DFT results

At the LDA level, Br substituting for Te (next to 3 Al) in ordered Ga0.75Al0.25Te0.25Se0.75 [P3m1] (substitution level 1/6) (remark: doubtful) shows a total spin magnetic moment of the cell of 0.497 μB and a max. atomic spin moment ms of 0.020 μB.
At the r2SCAN level, Fe substituting for Nb in ζ-diniobium pentoxide (substitution level 1/8) shows a total spin magnetic moment of the cell of 3 μB and a max. atomic spin moment ms of 2.029 μB.
At the PBEsol level, H substituting for O (site 2 of 4) in cupric selenate [P-1] (substitution level 1/24) shows a total spin magnetic moment of the cell of 5 μB and a max. atomic spin moment ms of 0.613 μB.
At the HSE06 level, Cu substituting for Ge in ilmenite-type ZnGeO3 [R-3] (1 in 8) shows a total spin magnetic moment of the cell of 1 μB and a max. atomic spin moment ms of 0.819 μB.
According to r²SCAN+rVV10, Se substituting for Nb in m-lanthanum orthoniobate (substitution level 1/4) has a total spin magnetic moment of the cell of 1 μB and a max. atomic spin moment ms of 0.275 μB.
According to r2SCAN, Cr substituting for vanadium (site 1 of 3) in V3TiO8 [Pm] (substitution level 1/6) has a total spin magnetic moment of the cell of 7 μB and a max. atomic spin moment ms of 2.274 μB.
According to PBEsol, Ag substituting for Be in orthorhombic BeSiN2 [Pna21] (1 in 8) has a total spin magnetic moment of the cell of 1 μB and a max. atomic spin moment ms of 0.271 μB.
At the r2SCAN level, a neutral H interstitial in CdZn4S5 [Cm] (30-atom cell) shows a total spin magnetic moment of the cell of 0.926 μB and a max. atomic spin moment ms of 0.167 μB.